Calculated properties

According to r²SCAN+rVV10, Cu(100)-supported Ti6 cluster (most favorable stacked or standing-up configuration) has a r_min(Ti-Ti) within the cluster of 2.52 Å, a shortest bond length to surface Cu of 2.48 Å, an overall charge state of the cluster from Bader charge analysis of 3.21 e, a Hirshfeld-partitioned net spin moment on the supported cluster of 2.6 μ_B and a metal–support adhesion energy of the whole cluster, with the free cluster held in its adsorbed shape (positive if bound) of 13.08 eV.